First-principles data

compound  system  functional  remark  final-state term of ΔEB(O 1s) relative to the substrate peak [eV]
fluorinated wurtzite ZnO(0001), with 5.6 bridging F per nm²  O atom (in C2H3O2; bonded to C, and to Zn of the surface; one of 2 alike) of reacted acetic acid (split into C2H3O2 (on Zn) and H (on F)), surface concentration Γ = 0.92 nm⁻²  r2SCAN ΔSCF on r2SCAN+rVV10 geometries  its lab check passed, but had no case like this; the slab has an unscreened polarization field; other products may be lower  1.13